First-principles data

crystal, experiment, functional, remark, result
"K₀.₅Ag₀.₅NbO₃/BiLuO₃ interface, (001) orientation, at the in-plane lattice constant of PrScO₃", -, a dielectric-dependent hybrid+SOC, this method failed a lab check: barrier for electrons, conduction band offset ΔEc (positive if lower in K₀.₅Ag₀.₅NbO₃) 1.66 eV
"In₀.₈₇₅Al₀.₁₂₅P/In₀.₁₂₅Ga₀.₈₇₅As interface, (110) orientation, at the in-plane lattice constant of In₀.₈₇₅Al₀.₁₂₅P", -, HSE06+SOC, -, conduction band offset ΔEc (positive if lower in In₀.₈₇₅Al₀.₁₂₅P) -0.410 eV; valence band offset ΔEv (positive if lower in In₀.₁₂₅Ga₀.₈₇₅As) -0.585 eV; calculated bandgap of In₀.₈₇₅Al₀.₁₂₅P 1.66 eV; calculated bandgap of In₀.₁₂₅Ga₀.₈₇₅As 0.670 eV
"K₀.₅Na₀.₅Ta₀.₂₅Nb₀.₇₅O₃/LaAl₀.₅Sc₀.₅O₃ interface, (001) orientation, at the in-plane lattice constant of BaTiO₃", -, a dielectric-dependent hybrid+SOC, this method failed a lab check: barrier for electrons, conduction band offset ΔEc (positive if lower in K₀.₅Na₀.₅Ta₀.₂₅Nb₀.₇₅O₃) 3.05 eV
"In₀.₁₂₅Ga₀.₈₇₅P/GaP interface, (110) orientation, at the in-plane lattice constant of In₀.₁₂₅Ga₀.₈₇₅P", -, HSE06+SOC, -, conduction band offset ΔEc (positive if lower in In₀.₁₂₅Ga₀.₈₇₅P) -0.0187 eV; valence band offset ΔEv (positive if lower in GaP) -0.0109 eV; calculated bandgap of In₀.₁₂₅Ga₀.₈₇₅P 2.19 eV; calculated bandgap of GaP 2.16 eV
"In₀.₈₁₂₅Ga₀.₁₈₇₅As₀.₁₈₇₅Sb₀.₈₁₂₅/In₀.₆₂₅Al₀.₃₇₅Sb interface, (001) orientation, at the in-plane lattice constant of In₀.₆₂₅Al₀.₃₇₅Sb", -, HSE06+SOC, a layer has next to no gap, conduction band offset ΔEc (positive if lower in In₀.₈₁₂₅Ga₀.₁₈₇₅As₀.₁₈₇₅Sb₀.₈₁₂₅) 0.649 eV; valence band offset ΔEv (positive if lower in In₀.₆₂₅Al₀.₃₇₅Sb) 0.0992 eV; calculated bandgap of In₀.₈₁₂₅Ga₀.₁₈₇₅As₀.₁₈₇₅Sb₀.₈₁₂₅ 0.0103 eV; calculated bandgap of In₀.₆₂₅Al₀.₃₇₅Sb 0.759 eV
In0.5Al0.5P/Zn0.875Cd0.125Se on GaAs(110), -, HSE06+SOC, this method failed a lab check: barrier for electrons, conduction band offset ΔEc (positive if lower in In₀.₅Al₀.₅P) -0.205 eV
"Al₀.₁₂₅Ga₀.₈₇₅N/AlN interface, (0001) orientation, at the in-plane lattice constant of AlN", -, HSE06+SOC, -, conduction band offset ΔEc (positive if lower in Al₀.₁₂₅Ga₀.₈₇₅N) 1.27 eV; calculated bandgap of Al₀.₁₂₅Ga₀.₈₇₅N 3.58 eV; calculated bandgap of AlN 5.64 eV
"AlAs₀.₆₂₅P₀.₃₇₅/Al₀.₈₁₂₅Ga₀.₁₈₇₅As interface, (001) orientation, at the in-plane lattice constant of GaAs", -, HSE06+SOC, -, conduction band offset ΔEc (positive if lower in AlAs₀.₆₂₅P₀.₃₇₅) 0.269 eV; valence band offset ΔEv (positive if lower in Al₀.₈₁₂₅Ga₀.₁₈₇₅As) -0.237 eV; calculated bandgap of AlAs₀.₆₂₅P₀.₃₇₅ 1.93 eV; calculated bandgap of Al₀.₈₁₂₅Ga₀.₁₈₇₅As 1.97 eV
In0.25Al0.3125Ga0.4375N/GaN on GaN(0001), -, HSE06+SOC, -, conduction band offset ΔEc (positive if lower in In₀.₂₅Al₀.₃₁₂₅Ga₀.₄₃₇₅N) 0.318 eV; calculated bandgap of In₀.₂₅Al₀.₃₁₂₅Ga₀.₄₃₇₅N 2.90 eV; calculated bandgap of GaN 3.22 eV
"MgS₀.₄₃₇₅Se₀.₄₃₇₅Te₀.₁₂₅/In₀.₉₃₇₅Al₀.₀₆₂₅As₀.₅P₀.₅ interface, (110) orientation, at the in-plane lattice constant of InP", -, HSE06+SOC, this method failed a lab check: barrier for electrons, conduction band offset ΔEc (positive if lower in MgS₀.₄₃₇₅Se₀.₄₃₇₅Te₀.₁₂₅) -0.820 eV
"β-Al₀.₅Ga₁.₅O₃/β-Al₁.₅Ga₀.₅O₃ interface, (001) orientation, at the in-plane lattice constant of β-Al₁.₂₅Ga₀.₇₅O₃", -, a dielectric-dependent hybrid+SOC, -, conduction band offset ΔEc (positive if lower in β-Al₀.₅Ga₁.₅O₃) 1.02 eV; calculated bandgap of β-Al₀.₅Ga₁.₅O₃ 5.70 eV; calculated bandgap of β-Al₁.₅Ga₀.₅O₃ 6.97 eV
"Cd₀.₂₅Mg₀.₇₅S₀.₉₃₇₅Se₀.₀₆₂₅/Hg₀.₁₈₇₅Zn₀.₅₆₂₅Cd₀.₂₅S interface, (001) orientation, at the in-plane lattice constant of GaAs", -, HSE06+SOC, -, conduction band offset ΔEc (positive if lower in Cd₀.₂₅Mg₀.₇₅S₀.₉₃₇₅Se₀.₀₆₂₅) -0.763 eV; valence band offset ΔEv (positive if lower in Hg₀.₁₈₇₅Zn₀.₅₆₂₅Cd₀.₂₅S) -0.654 eV; calculated bandgap of Cd₀.₂₅Mg₀.₇₅S₀.₉₃₇₅Se₀.₀₆₂₅ 3.59 eV; calculated bandgap of Hg₀.₁₈₇₅Zn₀.₅₆₂₅Cd₀.₂₅S 2.17 eV
CaSnO3/LaAl0.5Sc0.5O3 on BaTiO3(001), -, a dielectric-dependent hybrid+SOC, this method failed a lab check: barrier for electrons, conduction band offset ΔEc (positive if lower in CaSnO₃) 2.22 eV
Si0.625Ge0.28125Sn0.09375/Si0.65625Ge0.25Sn0.09375 on Ge(001), -, HSE06+SOC, -, conduction band offset ΔEc (positive if lower in Si₀.₆₂₅Ge₀.₂₈₁₂₅Sn₀.₀₉₃₇₅) -0.0394 eV; valence band offset ΔEv (positive if lower in Si₀.₆₅₆₂₅Ge₀.₂₅Sn₀.₀₉₃₇₅) -0.0271 eV; calculated bandgap of Si₀.₆₂₅Ge₀.₂₈₁₂₅Sn₀.₀₉₃₇₅ 0.731 eV; calculated bandgap of Si₀.₆₅₆₂₅Ge₀.₂₅Sn₀.₀₉₃₇₅ 0.665 eV
"In₀.₄₃₇₅Al₀.₃₇₅Ga₀.₁₈₇₅As/InP interface, (001) orientation, at the in-plane lattice constant of InP", -, HSE06+SOC, -, conduction band offset ΔEc (positive if lower in In₀.₄₃₇₅Al₀.₃₇₅Ga₀.₁₈₇₅As) -0.0859 eV; valence band offset ΔEv (positive if lower in InP) 0.271 eV; calculated bandgap of In₀.₄₃₇₅Al₀.₃₇₅Ga₀.₁₈₇₅As 1.20 eV; calculated bandgap of InP 1.38 eV
"Al₀.₂₅Ga₀.₇₅As₀.₇₅P₀.₂₅/Al₀.₉₃₇₅Ga₀.₀₆₂₅As interface, (110) orientation, at the in-plane lattice constant of AlAs₀.₈₁₂₅P₀.₁₈₇₅", -, HSE06+SOC, -, conduction band offset ΔEc (positive if lower in Al₀.₂₅Ga₀.₇₅As₀.₇₅P₀.₂₅) -0.200 eV; valence band offset ΔEv (positive if lower in Al₀.₉₃₇₅Ga₀.₀₆₂₅As) 0.273 eV; calculated bandgap of Al₀.₂₅Ga₀.₇₅As₀.₇₅P₀.₂₅ 1.85 eV; calculated bandgap of Al₀.₉₃₇₅Ga₀.₀₆₂₅As 1.92 eV
"Zn₀.₃₇₅Cd₀.₆₂₅Se/Hg₀.₃₁₂₅Zn₀.₅₆₂₅Cd₀.₁₂₅S₀.₆₂₅Se₀.₁₈₇₅Te₀.₁₈₇₅ interface, (001) orientation, at the in-plane lattice constant of InP", -, HSE06+SOC, -, conduction band offset ΔEc (positive if lower in Zn₀.₃₇₅Cd₀.₆₂₅Se) -0.163 eV; valence band offset ΔEv (positive if lower in Hg₀.₃₁₂₅Zn₀.₅₆₂₅Cd₀.₁₂₅S₀.₆₂₅Se₀.₁₈₇₅Te₀.₁₈₇₅) -0.190 eV; calculated bandgap of Zn₀.₃₇₅Cd₀.₆₂₅Se 1.62 eV; calculated bandgap of Hg₀.₃₁₂₅Zn₀.₅₆₂₅Cd₀.₁₂₅S₀.₆₂₅Se₀.₁₈₇₅Te₀.₁₈₇₅ 1.27 eV
"AlAs₀.₉₃₇₅P₀.₀₆₂₅/In₀.₁₈₇₅Ga₀.₈₁₂₅As interface, (001) orientation, at the in-plane lattice constant of GaAs", -, HSE06+SOC, -, conduction band offset ΔEc (positive if lower in AlAs₀.₉₃₇₅P₀.₀₆₂₅) -0.264 eV; valence band offset ΔEv (positive if lower in In₀.₁₈₇₅Ga₀.₈₁₂₅As) -0.688 eV; calculated bandgap of AlAs₀.₉₃₇₅P₀.₀₆₂₅ 1.99 eV; calculated bandgap of In₀.₁₈₇₅Ga₀.₈₁₂₅As 1.03 eV
Hg0.3125Mg0.6875Se0.25Te0.75/In0.8125Al0.1875Sb on Cd0.3125Mg0.6875Te(110), -, HSE06+SOC, this method failed a lab check: barrier for electrons, conduction band offset ΔEc (positive if lower in Hg₀.₃₁₂₅Mg₀.₆₈₇₅Se₀.₂₅Te₀.₇₅) -0.101 eV
AlAs/Ge on GaAs(110), "the interface of Ge with AlAs: conduction band offset 0.67 eV (in size, average, amorphous or crystalline Ge on AlAs and AlAs on Ge(100), photoemission)", HSE06+SOC, this method failed a lab check: barrier for electrons, conduction band offset ΔEc (positive if lower in AlAs) 0.000331 eV
"Al₀.₈₁₂₅Ga₀.₁₈₇₅As/AlAs interface, (110) orientation, at the in-plane lattice constant of GaAs", -, HSE06+SOC, -, conduction band offset ΔEc (positive if lower in Al₀.₈₁₂₅Ga₀.₁₈₇₅As) -0.102 eV; valence band offset ΔEv (positive if lower in AlAs) 0.110 eV; calculated bandgap of Al₀.₈₁₂₅Ga₀.₁₈₇₅As 1.96 eV; calculated bandgap of AlAs 1.97 eV
"In₀.₂₅Al₀.₁₂₅Ga₀.₆₂₅As/Al₀.₃₇₅Ga₀.₆₂₅As₀.₈₇₅Sb₀.₁₂₅ interface, (001) orientation, at the in-plane lattice constant of GaAs", -, HSE06+SOC, -, conduction band offset ΔEc (positive if lower in In₀.₂₅Al₀.₁₂₅Ga₀.₆₂₅As) 0.408 eV; valence band offset ΔEv (positive if lower in Al₀.₃₇₅Ga₀.₆₂₅As₀.₈₇₅Sb₀.₁₂₅) -0.0286 eV; calculated bandgap of In₀.₂₅Al₀.₁₂₅Ga₀.₆₂₅As 1.16 eV; calculated bandgap of Al₀.₃₇₅Ga₀.₆₂₅As₀.₈₇₅Sb₀.₁₂₅ 1.53 eV
"In₀.₄₃₇₅Al₀.₅₆₂₅As₀.₇₅P₀.₂₅/In₀.₀₆₂₅Ga₀.₉₃₇₅As₀.₈₇₅P₀.₁₂₅ interface, (110) orientation, at the in-plane lattice constant of GaAs", -, HSE06+SOC, -, conduction band offset ΔEc (positive if lower in In₀.₄₃₇₅Al₀.₅₆₂₅As₀.₇₅P₀.₂₅) -0.0479 eV; valence band offset ΔEv (positive if lower in In₀.₀₆₂₅Ga₀.₉₃₇₅As₀.₈₇₅P₀.₁₂₅) -0.199 eV; calculated bandgap of In₀.₄₃₇₅Al₀.₅₆₂₅As₀.₇₅P₀.₂₅ 1.57 eV; calculated bandgap of In₀.₀₆₂₅Ga₀.₉₃₇₅As₀.₈₇₅P₀.₁₂₅ 1.32 eV
"LaGaO₃/LaAl₀.₇₅Y₀.₂₅O₃ interface, (001) orientation, at the in-plane lattice constant of NdGaO₃", -, a dielectric-dependent hybrid+SOC, this method failed a lab check: barrier for electrons, conduction band offset ΔEc (positive if lower in LaGaO₃) 0.423 eV